{"compound": "orthorhombic Zr3TaSi2", "space_group": "#42", "system": "tungsten-for-tantalum substitution, 1 of 6 replaced", "method": "r2SCAN+SOC", "DOS within ~0.4 eV of EF [states/eV per atom]": 0.446}
{"compound": "alpha-titanium(III) oxide", "system": "gold-for-titanium substitution, Au doping level: 25%", "method": "WC", "DOS within ~0.4 eV of EF [states/eV per atom]": 0.673}
{"compound": "cubic ordered Sn0.375Ge0.625", "space_group": "#215", "system": "carbon-for-tin substitution, C doping level: 16.7%", "method": "AM05", "DOS within ~0.4 eV of EF [states/eV per atom]": 0.214}
{"compound": "Ti2AlC", "space_group": "R3m", "system": "Zr substituting for Ti (site 1 of 2), 1 in 14", "method": "DFT (LDA)", "DOS within ~0.4 eV of EF [states/eV per atom]": 0.464}
{"compound": "monoclinic Hf3TaS2Te6", "space_group": "#10", "method": "rVV10", "DOS within ~0.4 eV of EF [states/eV per atom]": 0.418, "arithmetic mean of the Voigt and Reuss shear moduli [GPa]": 19.84, "Young's modulus E in the Hill approximation [GPa]": 48.70, "max. Γ phonon freq. (computed cell) [cm-1]": 279.2, "isotropic Poisson ratio (VRH)": 0.227}
{"compound": "tetragonal Ta3As", "space_group": "#82", "method": "GAM", "DOS within ~0.4 eV of EF [states/eV per atom]": 0.594}
{"compound": "Ti3WAl2C2", "space_group": "P3m1", "system": "Mo substituting for Ti (site 2 of 3), 1 in 12", "method": "HSE03+SOC", "DOS within ~0.4 eV of EF [states/eV per atom]": 0.354}
{"compound": "monoclinic MgZr2", "space_group": "#12", "system": "hafnium-for-zirconium substitution, 1 of 24 replaced", "method": "DFT-PBEsol", "DOS within ~0.4 eV of EF [states/eV per atom]": 0.907}
{"compound": "V8O", "space_group": "P42/mnm", "method": "GAM", "DOS within ~0.4 eV of EF [states/eV per atom]": 0.984}
{"compound": "tetragonal Y2Ni4SnGe3", "space_group": "#115", "method": "r2SCAN-L", "DOS within ~0.4 eV of EF [states/eV per atom]": 0.565}
{"compound": "tetragonal Ru4Zn2GaGe", "space_group": "#123", "system": "neutral ruthenium-on-germanium antisite, 32-atom supercell", "method": "r2SCAN+SOC", "DOS within ~0.4 eV of EF [states/eV per atom]": 1.036}
{"compound": "triclinic Zr5N2", "space_group": "#2", "system": "neutral nitrogen vacancy defect, 28-atom supercell", "method": "r2SCAN+D3(BJ)-ATM", "DOS within ~0.4 eV of EF [states/eV per atom]": 0.695}
{"compound": "tetragonal Ba2MgAg2", "space_group": "#127", "system": "aluminum-for-magnesium substitution, 1 of 6 replaced", "method": "r2SCAN+SOC", "DOS within ~0.4 eV of EF [states/eV per atom]": 0.665}
{"compound": "orthorhombic Y2Pt3CuGa4", "space_group": "#21", "system": "hafnium-for-yttrium substitution, 1 of 6 replaced", "method": "HSE12s", "remark": "doubtful: the cells may differ in a second way, such as a distortion that only some of them made, so their differences needn't come from the stated change", "DOS within ~0.4 eV of EF [states/eV per atom]": 0.425}
{"compound": "tetragonal CaRhNiSi2", "space_group": "#119", "system": "neutral silicon vacancy defect, 25-atom supercell", "method": "hybrid DFT (HSE06)", "DOS within ~0.4 eV of EF [states/eV per atom]": 0.401}
{"compound": "L10 NiPt", "space_group": "P4/mmm", "system": "As substituting for Ni, 6.25% As", "method": "DFT (r2SCAN)", "DOS within ~0.4 eV of EF [states/eV per atom]": 0.999, "spin polarization P close to the Fermi level [%]": -61.10, "net spin magnetic moment per cell [μB]": 18.59, "largest local spin magnetic moment μ_spin [μB]": 0.968}
{"compound": "monoclinic Co2Pt2Ni5", "space_group": "#12", "method": "hybrid DFT (HSE06)", "remark": "doubtful: it relaxed to a cell whose proportions differ from the given one's by over 8%", "DOS within ~0.4 eV of EF [states/eV per atom]": 0.261, "spin polarization P close to the Fermi level [%]": -17.43, "largest local spin magnetic moment μ_spin [μB]": 2.327}
{"compound": "TaV3Mo4", "space_group": "Pmmm", "method": "HISS", "DOS within ~0.4 eV of EF [states/eV per atom]": 0.678}
{"compound": "Mn2AuS4", "space_group": "Fd-3m", "method": "optPBE-vdW", "DOS within ~0.4 eV of EF [states/eV per atom]": 0.543, "spin polarization P close to the Fermi level [%]": -64.86, "largest local spin magnetic moment μ_spin [μB]": 2.365}
{"compound": "Ti4Ni4Ge3Si", "space_group": "Pm", "system": "Zn substituting for Ni (site 1 of 4), 1 in 8", "method": "r2SCAN+rVV10", "DOS within ~0.4 eV of EF [states/eV per atom]": 0.543}
{"compound": "orthorhombic Sc6CoAg2", "space_group": "#38", "method": "hybrid DFT (HSE06)", "DOS within ~0.4 eV of EF [states/eV per atom]": 0.968}
{"compound": "ullmannite (nickel antimony sulfide)", "method": "DFT (LDA)", "DOS within ~0.4 eV of EF [states/eV per atom]": 0.481}
{"compound": "tetragonal Ba8Au5Ag", "space_group": "#82", "system": "neutral silver-on-gold antisite (site 1 of 2), 28-atom supercell", "method": "DFT-PBEsol", "DOS within ~0.4 eV of EF [states/eV per atom]": 0.792}
{"compound": "TaW3N4", "space_group": "P-6m2", "method": "HSEsol", "DOS within ~0.4 eV of EF [states/eV per atom]": 0.354}